Calculated properties

Task: estimate the DFT-r2SCAN result for GaGeNi(111) in F4̄3m (top layer Ga, then Ni).
Answer: vacuum work function 4.6 eV

Q: What does DFT-r2SCAN give for H₂O₅Sr₃V₂(103) in Immm (top layer H, then Sr and VO and, on the other side, top layer H, then O, Sr and VO)?
A: The surface energy averaged over both terminations is 1.28 J/m², the height of occupied surface states above the valence-band maximum (VBM) is 0.57 eV and the mean direction-averaged surface stress (tensile positive) is 0.7 N/m.

Q: What does r²SCAN+rVV10 give for silver tetrachloroaurate(001) in C2/c (top layer a half-occupied layer of Ag, then Cl)?
A: The surface energy averaged over both terminations is 0.25 J/m² and the mean direction-averaged surface stress (tensile positive) is -0.1 N/m.

Task: estimate the DFT-HSE06 result for Sr on Zr's site next to Sr on Zr's site in monoclinic ZrO2 in P21/c.
Answer: pairing energy for E_F at midgap (> 0 is attractive) -0.54 eV and pairing energy for E_F at the CBM (> 0 is attractive) -0.54 eV